Calculated properties

Si3Ge7 (R3m) (-2% equibiaxial strain in (0001)) was studied in Tersoff (force field), where its strain-induced change in total energy equals 10.93 meV per atom and its half-trace of the in-plane stress tensor (compression negative) equals -4.126 GPa.

BaMg5P4 (P-3m1) (+2.25% uniaxial strain along [1-100], other dimensions held) was studied in DFT-PBEsol, where its strain-induced change in total energy equals 3.352 meV per atom and its uniaxial stress (+ tensile, − compressive) equals 2.144 GPa.

Within DFT-HSE06, InSn (P4/mmm) (+2% [100] uniaxial strain) (remark: doubtful: the k-mesh, or the interpolation on it, may be too coarse) is found to have a strain-induced change in total energy of 2.702 meV per atom and a uniaxial stress (+ tensile, − compressive) of 1.411 GPa.

Within DFT-r2SCAN, Mg2Zn3Se4Te (R3m) (-1.2% uniaxial strain along [1-100]) is found to have a strain-induced change in total energy of 0.721 meV per atom and a uniaxial stress (+ tensile, − compressive) of -0.754 GPa.

Within GFN1-xTB (tight binding), Al4P3As (P-4m2) (-1.6% uniaxial strain along [100]) is found to have a strain-induced change in total energy of 1.707 meV per atom and a uniaxial stress (+ tensile, − compressive) of -1.616 GPa.

Within PET-OMat-S (machine-learned potential), Ba2Ga3Si (P6/mmm) (-3% biaxial strain in the (11-20) plane, other dimensions held) is found to have a strain-induced change in total energy of 16.49 meV per atom and a half-trace of the in-plane stress tensor (compression negative) of -3.297 GPa.

wurtzite GaN (P63mc) (+4.5% shear strain between [1-100] and [11-20]) was studied in GFN1-xTB (tight binding), where its strain-induced change in total energy equals 4.530 meV per atom and its shear stress σs equals 2.483 GPa.

Within rigid-ion Morse (force field), MgSiO3 post-perovskite (Cmcm) (+2% uniaxial strain along [010]) is found to have a strain-induced change in total energy of 3.679 meV per atom and a uniaxial stress (+ tensile, − compressive) of 6.725 GPa.

TiPtSSe3 (Pm) (+1.5% equibiaxial strain in (100)) was studied in BEEF-vdW, where its strain-induced change in total energy equals 3.854 meV per atom and its half-trace of the in-plane stress tensor (compression negative) equals 1.794 GPa.

Within PET-OMat-S (machine-learned potential), Ag2B2SeTe3 (C2) (-1.5% equibiaxial strain in (001)) is found to have a strain-induced change in total energy of 2.589 meV per atom and a half-trace of the in-plane stress tensor (compression negative) of -1.183 GPa.

33R-SiC (R3m) (-0.5% biaxial strain in the (11-20) plane) was studied in DFT-r2SCAN, where its strain-induced change in total energy equals 0.935 meV per atom and its half-trace of the in-plane stress tensor (compression negative) equals -2.921 GPa.

Within DFT-r2SCAN, Li3NbS3Te (R3m) (-1% equibiaxial strain in (0001)) is found to have a strain-induced change in total energy of 0.309 meV per atom and a half-trace of the in-plane stress tensor (compression negative) of -0.168 GPa.

Within DFT-PBEsol, Sr3Ga3Ge2SbO14 (P321) (+1.5% equibiaxial strain in (0001)) is found to have a strain-induced change in total energy of 2.951 meV per atom and a half-trace of the in-plane stress tensor (compression negative) of 2.287 GPa.

Within DFT-r2SCAN, B3N2As (I-4m2) (under uniaxial strain of -3.6% in the [001] direction, other dimensions fixed) is found to have a strain-induced change in total energy of 18.80 meV per atom and a uniaxial stress (+ tensile, − compressive) of -20.23 GPa.

Within MS-B86bl, β-cristobalite silicon dioxide (I-42d) (applied [110]–[001] shear of +3.6%) is found to have a strain-induced change in total energy of 1.690 meV per atom and a shear stress σs of 1.064 GPa.

Within MEAM (force field), cubic titanium trialuminide (+1% [110] uniaxial strain) is found to have a strain-induced change in total energy of 0.748 meV per atom and a uniaxial stress (+ tensile, − compressive) of 1.440 GPa.

Within MEAM (force field), L12 TiPd3 (Pm-3m) (+1.5% biaxial strain in the (111) plane, other dimensions held) is found to have a strain-induced change in total energy of 8.146 meV per atom and a half-trace of the in-plane stress tensor (compression negative) of 5.577 GPa.

SiGe (P4322) (+2.4% uniaxial strain along [001], other dimensions held) was studied in Tersoff (force field), where its strain-induced change in total energy equals 5.291 meV per atom and its uniaxial stress (+ tensile, − compressive) equals 3.282 GPa.

ScInN2 (I4_1/amd) (-0.75% equibiaxial strain in (001)) was studied in PET-MAD-S 1.6+D3(BJ) (machine-learned potential), where its strain-induced change in total energy equals 1.498 meV per atom and its half-trace of the in-plane stress tensor (compression negative) equals -2.768 GPa.

Within rVV10, HfSeH2 (R-3m) (-1% equibiaxial strain in (0001)) is found to have a strain-induced change in total energy of 1.939 meV per atom and a half-trace of the in-plane stress tensor (compression negative) of -2.406 GPa.

Within GAM, Be2STe (I-42d) (+2.4% equibiaxial strain in (001)) is found to have a strain-induced change in total energy of 7.706 meV per atom and a half-trace of the in-plane stress tensor (compression negative) of 2.742 GPa.

BeZn2STe2 (P6_3mc) (+1.5% equibiaxial strain in (11-20)) was studied in PET-OMAD-S (machine-learned potential), where its strain-induced change in total energy equals 3.858 meV per atom and its half-trace of the in-plane stress tensor (compression negative) equals 1.741 GPa.

Within DFT-PBEsol, Sr3Sc2O6 (I4/mmm) (-2.4% equibiaxial strain in (001)) (remark: doubtful: two programs disagree under PBEsol) is found to have a strain-induced change in total energy of 13.08 meV per atom.

Within MACE-MPA-0 (machine-learned potential), niobium gallium carbide MAX phase (P6_3/mmc) (-0.75% equibiaxial strain in (0001)) is found to have a strain-induced change in total energy of 1.377 meV per atom and a half-trace of the in-plane stress tensor (compression negative) of -2.018 GPa.

Within SCAN, FrNa2AsS4 (I-42m) (+0.75% equibiaxial strain in (100)) is found to have a strain-induced change in total energy of 0.357 meV per atom and a half-trace of the in-plane stress tensor (compression negative) of 0.288 GPa.

Bi3SbS3Te3 (Pm) (under uniaxial strain of -2.4% in the [010] direction, other dimensions fixed) was studied in SevenNet-0+D3(BJ) (machine-learned potential), where its strain-induced change in total energy equals 3.256 meV per atom and its uniaxial stress (+ tensile, − compressive) equals -1.512 GPa.

Within DFT-r2SCAN, Sn3Pb2Si3 (P3m1) (-0.5% equibiaxial strain in (10-10)) is found to have a strain-induced change in total energy of 0.531 meV per atom and a half-trace of the in-plane stress tensor (compression negative) of -0.561 GPa.

Within DFT-r2SCAN, B6P2AsSb3 (P3m1) (ε_biax = -2.4% in the (10-10) plane, all other strains zero) is found to have a strain-induced change in total energy of 19.74 meV per atom and a half-trace of the in-plane stress tensor (compression negative) of -9.098 GPa.

Within PET-OMat-S+D3(BJ) (machine-learned potential), GaAl2N3 (P4/nmm) (-1.2% equibiaxial strain in (110)) is found to have a strain-induced change in total energy of 3.592 meV per atom and a half-trace of the in-plane stress tensor (compression negative) of -5.705 GPa.

Al3InS6 (Cm) (+2% equibiaxial strain in (001)) was studied in DFT-PBEsol, where its strain-induced change in total energy equals 4.279 meV per atom and its half-trace of the in-plane stress tensor (compression negative) equals 1.328 GPa.

Al2BP2As (P3m1) (-0.5% biaxial strain in the (0001) plane) was studied in DFT-r2SCAN, where its strain-induced change in total energy equals 0.627 meV per atom and its half-trace of the in-plane stress tensor (compression negative) equals -1.064 GPa.

rock-salt barium monoxide (Fm-3m) (-0.5% equibiaxial strain in (110)) was studied in rigid-ion Morse (force field), where its strain-induced change in total energy equals 0.333 meV per atom and its half-trace of the in-plane stress tensor (compression negative) equals -0.516 GPa.